Computed values

Crystal, Symmetry, System, Theory, Remark, Result
TiMnO4, "P2/c, no. 13", "(001) surface, 9.7 Å slab", HSE06 hybrid DFT, not the ground state, mean distance to the closest neighbouring atom 1.822 Å; film thickness (nucleus to nucleus) 8.849 Å; minimum nearest-neighbour distance 1.780 Å
MgTi2Ir2Co2Al, "P-4m2, no. 115", "Zn_{Al}, substitution level 1/4", GGA-PBEsol, -, substitutional energy 1.16 eV
InGaS3, "Cmc21, no. 36", "2D form, layer count 2", rev-vdW-DF2, -, cleavage energy 0.27 J m⁻²
Cu2IrBr6, R-3, -, r2SCAN+D3(BJ), -, crystallographic density Dx 6.171 g/cm^3; mean distance to the closest neighbouring atom 2.514 Å; lattice constant a 6.444 Å; lattice parameter c 17.93 Å; average distance from Cu to its 6 nearest neighbors 2.613 Å
Hf2WCr3, "R-3m, no. 166", "Zr_{Hf}, 25% Zr substitution", mBEEF, -, DOS within ~0.4 eV of EF 0.702 states/eV per atom
Mg2Rh6C, "Fm-3m, no. 225", "B_{C}, substitution level 1/4", r2SCAN meta-GGA, -, DOS within ~0.4 eV of EF 0.723 states/eV per atom
SnHfSe3, "P21/m, no. 11", -, optB88-vdW, -, formation energy from the elements -1.01 eV atom⁻¹
Mg3Hg2ZnTe6, P3m1, "As substituting for Te (next to 4 Hg), 1 in 18", r2SCAN meta-GGA, -, lattice constant a 4.524 Å; lattice parameter c 22.32 Å; mean dopant-site bond length (CN = 4) 2.575 Å; lattice volume change on a per-atom basis -1.466 %